polar orthorhombic HfO2 (space group Pca21, no. 29), N-N pair (NO–NO), charge -1, spin 1/2, on the O site with 3 Hf at a mean 2.10 Å and the O site with 4 Hf at a mean 2.18 Å, about C1 symmetry, nucleus: O with 3 Hf at 2.05 to 2.13 Å, 2.81 Å from the atom with the most spin by HSE06 (remark: this charge is never the stable one; the electron may be partly the host's own) => smallest-magnitude principal value of the ¹⁷O hyperfine tensor -5.20 MHz, oxygen-17 hyperfine interaction tensor eigenvalue with the middle absolute value -5.30 MHz, ¹⁷O HFC principal value Aii (greatest in magnitude) -17.4 MHz, core contribution to the ¹⁷O Fermi contact term 3.12 MHz